First-principles data

* rhombohedral H3OI (R3m): AFQMC atomization energy per atom 2.927 eV/atom
* wurtzstannite Cu2HgGeS4: PET-OMAD-S (machine-learned potential) ΔE_f -0.34 eV/atom